Computed values

Ge (space group Fd-3m), ordered alloy with Sn on 1 of 16 Ge sites, neutral Ge15Sn cell of symmetry F-43m, in shear on (111) along [11-2], other stresses relaxed by r2SCAN -> d(Ge–Sn) of the most stretched bond at shear strain γ = 38.5% 2.706 Å